{"compound": "SnGeSe4", "space_group": "P21/m", "system": "sheet, 1 layer", "method": "rev-vdW-DF2", "CBM depth below vacuum [eV]": 5.77}